{"formula": "a 2-atom Zn cluster on 4H-SiC(0001), with one H on each top Si atom", "case": "lowest flat-lying form", "xc": "r²SCAN+rVV10", "shortest intracluster Zn–Zn distance [Å]": 2.86, "shortest distance to a surface H atom [Å]": 3.01, "cluster net charge from Bader analysis [e]": 0.04, "cluster-projected net spin moment, Hirshfeld scheme [μ_B]": 0.0, "adhesion energy from a single-point free-cluster reference at the supported geometry (positive if bound) [eV]": 0.24}
{"formula": "reaction Ni(CO)4* → Ni(CO)3* + CO* on Si-terminated NiSi2(111) whose surface already holds 2.6 N(CH3)2 per nm²", "case": "1.15 nm² cell", "xc": "rev-vdW-DF2", "remark": "this method missed its lab check on clean surfaces' barriers; it binds differently on the clean surface", "transition-state destabilization relative to the clean surface, both energies referenced to the gas (positive = less stable) [eV]": 0.34}